Simulation summary

SnPt2Se6 (space group P-31m), sheet, 2 layers by r2SCAN -> calculated band gap 1.44 eV
TaRh8 (space group I4/mmm), (100) surface, 8.1 Å film by N12 -> density of states within about 0.2 eV of the Fermi level 1.379 states/eV per atom
Y6Sb2As3Te (space group P-1, triclinic) by r2SCAN -> density of states within about 0.4 eV of the Fermi level 0.205 states/eV per atom
CaZn4Al2 (space group I4/mmm, tetragonal), (101) slab, 4.1 Å film by r2SCAN+D3(BJ)-ATM -> density of states within about 0.2 eV of the Fermi level 0.525 states/eV per atom
BiO2 (space group C2/c), (001) surface, 9.3 Å film by PBEsol -> work function 6.39 eV
Hf2TiGeO8 (space group Cmmm, orthorhombic), substitutional In impurity at the Ge site, 1 in 4 by HSE06 (remark: doubtful: it includes the strain energy of another functional's geometry) -> substitution energy 2.51 eV
La14InSn (space group P4/mmm, tetragonal) by vdW-DF2 -> density of states within about 0.4 eV of the Fermi level 1.466 states/eV per atom
Zr4NbN4 (space group I4/m), neutral Zr-on-Nb antisite, 36-atom cell by PBEsol+DMFT -> largest lasting moment of a d shell in the paramagnet 0.162 μB, largest instantaneous moment of a d shell 1.666 μB
CaAl2Si2 (space group P6_3/mmc, hexagonal), substitutional Pb impurity at the Si site, 1 in 12 by r2SCAN+SOC -> density of states within about 0.4 eV of the Fermi level 0.158 states/eV per atom
Ti2Ru3Ga (space group P-3m1, trigonal), neutral Ti on the Ru site (next to 1 Ga, 6 Ru and 7 Ti), 36-atom cell, from the pure elements by r2SCAN -> formation energy 1.13 eV
Ta5W3 (space group P4/mmm, tetragonal) by SCAN+rVV10 -> density of states within about 0.4 eV of the Fermi level 0.889 states/eV per atom
Y3SeS2 (space group P-3m1, trigonal), neutral Se-site vacancy, 24-atom cell by HSE06 -> density of states within about 0.4 eV of the Fermi level 0.432 states/eV per atom